We ran r²SCAN on substitutional Sb on the Se site (site 1 of 2) in MgGaAlSe2Te2 (P1, no. 1) (1 in 10) and found that its net spin magnetisation per cell is 1 Bohr magnetons and its maximum spin magnetic moment on a single atom is 0.340 Bohr magnetons.

We ran rVV10 on substitutional Ta on the Po site in PoSbBr (P3m1, no. 156) (1 in 9) (remark: doubtful: the moment doesn't fit the electron count, so bands are partly filled on this k-mesh) and found that its net spin magnetisation per cell is 0.504 Bohr magnetons and its maximum spin magnetic moment on a single atom is 0.167 Bohr magnetons.

We ran rVV10 on substitutional Zn on the In site (site 5 of 5) in In5Ga3Se8 (P3m1, no. 156) (1 in 15) (remark: doubtful) and found that its net spin magnetisation per cell is 0.104 Bohr magnetons and its maximum spin magnetic moment on a single atom is 0.009 Bohr magnetons.

We ran PBEsol on substitutional Ba on the Lu site in scheelite LuVO4 (1 in 4) and found that its net spin magnetisation per cell is 0.959 Bohr magnetons and its maximum spin magnetic moment on a single atom is 0.120 Bohr magnetons.

When substitutional Hf on the Bi site (site 2 of 2) in Bi2O2ClBr (P4mm, no. 99) (1 in 8) is calculated with AM05 (remark: doubtful), the net spin magnetisation per cell is 0.333 Bohr magnetons and the maximum spin magnetic moment on a single atom is 0.015 Bohr magnetons.

When substitutional Nb on the Ge site in CaIrO3-type MgGeO3 (1 in 6) is calculated with PBEsol, the net spin magnetisation per cell is 0.958 Bohr magnetons and the maximum spin magnetic moment on a single atom is 0.417 Bohr magnetons.

We ran SCAN on a neutral Zr vacancy in ZrFe2Si (Fm-3m) (32-atom cell) (remark: doubtful: the moment doesn't fit the electron count, so bands are partly filled on this k-mesh) and found that its net spin magnetisation per cell is 21.33 Bohr magnetons and its maximum spin magnetic moment on a single atom is 2.396 Bohr magnetons.

We ran BLYP on substitutional Ru on the Si site in Mg2SiO4 (Cmc2_1, no. 36) (1 in 6) and found that its net spin magnetisation per cell is 1.999 Bohr magnetons.

We ran PBEsol on substitutional O on the F site in ZnReF6 (R-3, no. 148) (16.7% O) and found that its net spin magnetisation per cell is 2 Bohr magnetons and its maximum spin magnetic moment on a single atom is 0.916 Bohr magnetons.

We ran r²SCAN on neutral antisite Sr on the Gd sublattice in Sr2GdRuO6 (P2_1/c, no. 14) (40-atom cell) (remark: not the ground state) and found that its net spin magnetisation per cell is 32 Bohr magnetons and its maximum spin magnetic moment on a single atom is 6.903 Bohr magnetons.

When a neutral Sb interstitial in B4P3Sb (Amm2) (64-atom cell) is calculated with B3LYP, the net spin magnetisation per cell is 1 Bohr magnetons and the maximum spin magnetic moment on a single atom is 0.045 Bohr magnetons.

When Se substituting for P (site 2 of 2) in RbP2H3O6 (P-1) (1 in 4) is calculated with PBEsol, the net spin magnetisation per cell is 1 Bohr magnetons and the maximum spin magnetic moment on a single atom is 0.211 Bohr magnetons.